DFT results

Formula; Symmetry; System; Method; Remark; Result
BaB2Se4; No. 66; vacancy on the boron sublattice; HSE06; -; "transition level above valence band (-1/-2) 1.84 eV; transition level below conduction band (-1/-2) 0.70 eV; transition level above valence band (-2/-3) 2.10 eV; transition level below conduction band (-2/-3) 0.44 eV"
4H-SiC; No. 186; complex formed by a vacancy on the silicon sublattice and silicon-site aluminum; r2SCAN; "Al_Si–v_Si(0) can rearrange into a lower defect; Al_Si–v_Si(-1) can rearrange into a lower defect; Al_Si–v_Si can rearrange into a lower defect"; transition level above valence band (0/-1) 0.37 eV